DFT results

crystal & symmetry & functional & ρ [g/cm3] & E$_{hull}$ (compound itself excluded from the hull) [meV atom⁻¹] & density of states at the Fermi energy [per eV per atom] \\
\hline
orthorhombic La$_3$GaI$_4$ & Immm & rev-vdW-DF2 & 5.39 & 84 & 0.30 \\